Computed values

Neutral Ag on the Mo site (AgMo) in Nb3Mo3AgAl (R3) (32-atom cell) was studied in v2-sregTM, where its electronic density of states near the Fermi level (within about 0.4 eV) equals 0.917 states/eV per atom.

Within HSE12s, neutral Au on the Ag site (AuAg) in Mg2Au4AgZn (P4/mmm) (32-atom cell) is found to have an electronic density of states near the Fermi level (within about 0.4 eV) of 0.239 states/eV per atom.

A neutral interstitial H atom (H_i) in BaIrGaO6 (P312) (27-atom cell) was studied in vdW-DF2, where its electronic density of states near the Fermi level (within about 0.4 eV) equals 0.550 states/eV per atom.

Within PBEsol, Co on the Ni site (CoNi) in NiRh2S4 (I41/amd) (1 in 4) is found to have an electronic density of states near the Fermi level (within about 0.4 eV) of 0.568 states/eV per atom.